First-principles data

Calculations on an O-vacancy defect near the SiO$_2$–4H-SiC(11$\bar{2}$0) interface (d = 4.7 Å from interface 2 into a-SiO$_2$, local coordination 2 × Si) with r²SCAN (remark: one site in one model; a metastable level in HSE06; not converged with the cell's size; the same calculation in HSE06 missed its lab check) yield a trap energy E$_T$ − E$_V$ for the +2/+1 transition, with E$_V$ of 4H-SiC of 0.98 eV.

Calculations on an O-vacancy defect near the Al$_2$O$_3$–4H-SiC(0001) interface (0.5 Å into the amorphous Al2O3 from interface 2, the C face, (000-1), of 4H-SiC against Al2O3, at a site bonded to 1 Al + 1 C) with r²SCAN (remark: one site in one model; one charge is only metastable; the same calculation in HSE06 missed its lab check) yield a trap energy E$_T$ − E$_V$ for the +1/0 transition, with E$_V$ of 4H-SiC of -0.26 eV.